| Compound | Space group | Case | Method | Remark | Result |
|---|---|---|---|---|---|
| Bi2CdSn2 | I4/mmm | - | HSE06 | - | calculated band gap 0.00 eV |
| ScPt2Ga | P4/mmm | - | MACE-MPA-0 (machine-learned potential) | without LO-TO splitting | top optical phonon 256 cm-1 |
| TaLaBa2O6 | R-3 | biaxially strained by -0.5% in the (11-20) plane | PBEsol | doubtful: the cells may differ in a second way, such as a distortion that only some of them made, so their differences needn't come from the stated change | mean electron mass 0.75 m_e |
| BiMg2SbN4 | Pmn2_1 | - | DD-RSH-CAM | - | calculated smallest direct gap 2.527 eV |